Formula, Space group, System, Theory, Calculated smallest direct gap [eV], lab value
Ga4AlSb5, I-4, "(100) surface, 9.7 Å film", PBEsol, 0.857, "Al0.2Ga0.8Sb (alloy, F-43m): band gap = 0.94 eV (300 K, cast ingot, p-type 8.6e17 to 2.8e18 cm-3, optical)"
CdTe, Pbca, "(010) surface, 9.2 Å film", HISS+SOC, 2.432, "bulk CdTe (zincblende, F-43m): band gap = 1.56 eV (300 K)"